With rev-vdW-DF2, we obtain for monoclinic AlBN2 in Cm ((010) plane strained biaxially by +1%) a volume of 8.9 Å³/atom.

Calculations on tetragonal ordered GaAs0.8Sb0.2 in I-4m2 with PET-MAD-S 1.6 (machine-learned potential) yield an elastic constant C44 of 49.60 GPa, a Poisson's ratio (Hill average) of 0.235, a Vickers hardness (empirical estimate) of 5.828 GPa, a longitudinal speed of sound in a polycrystal of 4.572 km/s, a transverse speed of sound in a polycrystal of 2.690 km/s and an elastic Debye temperature of 307.8 K.

Calculations on NiAs-type TiS ((10-10) plane strained biaxially by -2.4%) with vdW-DF3-opt1 yield a mean Fermi velocity of 2.887 10⁵ m/s, an energy relative to the unstrained cell of 14.68 meV/atom and a mean in-plane stress, positive in tension of -7.064 GPa.

Calculations on rhombohedral Li4SrSb2 in R-3m with GGA-PBEsol yield a lowest optical phonon at the zone centre (negative if imaginary) of 65.16 cm⁻¹, a mean electronic relative permittivity of 9.590, a mean lattice thermal conductivity at 300 K of 2.698 W/(m K), a lattice thermal conductivity across the c axis at 300 K of 3.045 W/(m K), a lattice thermal conductivity along the c axis at 300 K of 2.005 W/(m K) and a mean lattice thermal conductivity at 300 K with a single isotope of each element of 2.714 W/(m K).

Calculations on rhombohedral PbCdSTe in R3m with HSE yield an electron effective mass of 0.18 m_e.

With GGA-PBEsol, we obtain for tetragonal InB4P4Sb in I-4 (keeping the GaB4P4Sb lattice) a calculated band gap of 0.96 eV.

With RPA@r²SCAN, we obtain for orthorhombic InAsO4 in Cmmm a formation energy of -1.53 eV/atom. In experiments on InAsO4 (phase not stated), the formation enthalpy is -233.8 kcal/mol (298 K).

Calculations on rhombohedral ordered CdS0.5Se0.25Te0.25 in R3m (uniaxially strained by +0.75% along [1-100]) with r²SCAN yield an energy relative to the unstrained cell of 0.233 meV/atom and a uniaxial stress, positive in tension of 0.347 GPa.